DFT results

| crystal | case | method | remark | segregation energy from a substitutional site in bulk Rh (negative if bound) [eV] |
|---|---|---|---|---|
| Rh (fcc) sigma-9 (114)[1-10] symmetric tilt boundary containing Ru | Rh substitutional site, 1.1 Å off the boundary plane, 1 solute/1.23 nm² | r2SCAN | this method missed its lab check | -0.06 |